| Compound | Theory | Remark | Thermochemical threshold energy at 0 K [eV] |
|---|---|---|---|
| dissociative electron ionisation of an isolated CrOBr3 molecule giving neutral CrBr3, O⁺ and 2 outgoing electrons | PBE0-D3(BJ)//ωB97X-D3(BJ) | not checked against measurements | 17.56 |